| formula | symmetry | system | theory | remark | result | measured |
|---|---|---|---|---|---|---|
| Ir3Pd2Ni3Si4 | Pm | - | SevenNet-0 (machine-learned potential) | - | heat of formation -0.60 eV atom⁻¹ | - |
| TaSiC2 | P3m1 | As_C (site 1 of 6), substituted fraction x = 1/24 | MACE-MPA-0 (machine-learned potential) | - | ΔE_sub 1.38 eV | - |
| YSc2Al2N5 | R3m | C_N (site 5 of 5), substituted fraction x = 1/20 | DFT-r2SCAN | - | a 3.145 Å; c 38.02 Å; average of the 6 shortest interatomic distances from the doping site 2.195 Å; relative change in volume per atom 0.699 % | - |
| (1 1 1)-oriented L12 LuGa3 surface | - | slab thickness = 9.6 Å | DFT-r2SCAN | doubtful | near-Fermi-level density of states (DOS, window half-width ≈ 0.2 eV) 0.382 states/eV per atom | - |
| (0001)-oriented corundum-type In2O3 surface | - | slab thickness = 7.3 Å | PBE+D3(BJ) | - | EA 5.00 eV | In2O3 (Ia-3): electron affinity 4.5 eV |
| MoRe3S4Te4 | R3m | Re_i⁰, 48-atom cell, μ_i = μ_i(pure element) | SCAN | doubtful: it includes the strain energy of another functional's geometry | defect formation energy 3.22 eV | - |
| Ca2NH | P-3m1 | (10-10) surface, 6.0 Å film | HSE06@PBE | - | calculated bandgap energy 2.95 eV | - |
| (1 0 0)-oriented ε-Au3In surface | - | slab thickness = 9.4 Å | WC | - | near-Fermi-level density of states (DOS, window half-width ≈ 0.2 eV) 0.401 states/eV per atom | - |
| (11-20)-oriented SiC surface | P3m1 | slab thickness = 7.7 Å | DFT-PBEsol | - | work function Φ 5.01 eV | SiC (phase not stated): work function 3.5 eV (thermionic emission) |
| (0 1 0)-oriented MgYRu surface | Cmcm | slab thickness = 4.5 Å | PET-OMAD-S (machine-learned potential) | - | E_surf 1.19 J/m² | - |
| ordered Sb2S1.5Te1.5 | Cm | sheet, 2-layer-thick film | MACE-MPA-0+D3(BJ) (machine-learned potential) | - | energy of cleavage 0.44 J/m² | - |
| K2HCl | R-3m | K_i⁰, 28-atom supercell | DFT-PBE | doubtful: the moment doesn't fit the electron count, so bands are partly filled on this k-mesh | total spin moment m_s of the cell 0.749 μ_B; largest atomic spin magnetic moment 0.019 μ_B | - |
| (0 1 0)-oriented IrPtGeSi surface | P21/m | slab thickness = 7.2 Å | DFT (LDA) | - | work function Φ 4.88 eV | - |
| ordered CdS0.625Se0.375 | Pm | Bi_Cd (site 8 of 8), substituted fraction x = 1/16 | DFT (LDA) | - | a 6.866 Å; lattice parameter b 4.131 Å; c 14.42 Å; average of the 4 shortest interatomic distances from the doping site 2.787 Å; relative change in volume per atom 1.279 % | - |
| BiIn2SbTe6 | Cm | Pb_In (site 2 of 2), substituted fraction x = 1/6 | PBE+D3(BJ) | - | ΔE_sub 0.28 eV | - |
| ordered Ga0.8Al0.2Sb0.4As0.6 | Cm | - | PBE+D3(BJ) | - | calculated bandgap energy 0.27 eV | - |